Computed values

Formula & Space group & System & Functional & Remark & Result \\
\hline
Al2MgSe4 & P-42m, tetragonal & - & r2SCAN+D4 & - & electron effective mass 0.24 m_e \\
Nb2KRbO6 & I4mm, tetragonal & - & MACE-MPA-0 (machine-learned potential) & doubtful: the cell and its end members may not have kept one structure & energy of mixing from KNbO3 and RbNbO3 in the P4mm structure 13.07 meV/atom \\
Co2ReTi3 & P4/mmm, tetragonal & - & OFR2 & - & formation energy -0.44 eV/atom \\
AuScGe & P63mc, hexagonal & uniaxially strained by +1% along [11-20] & DFT (LDA) & - & calculated band gap 0.00 eV \\
Ti4MoAl3 & P4/mmm & - & DFT-HSE06 & doubtful: it includes the strain energy of another functional's geometry & formation energy -0.36 eV/atom \\
Ga2CuCaGe & I4mm, tetragonal & - & r2SCAN-L & - & density of states within about 0.2 eV of the Fermi level 0.210 states/eV per atom \\
chalcopyrite cadmium silicon phosphide & - & uniaxially strained by +0.5% along [100] & DFT-HSE06 & - & lowest optical phonon at the zone centre (negative if imaginary) 70.67 cm⁻¹ \\
Sn2ZnCrO6 & R3, rhombohedral & - & DFT-r2SCAN & without LO-TO splitting & highest zone-center phonon 544 cm-1 \\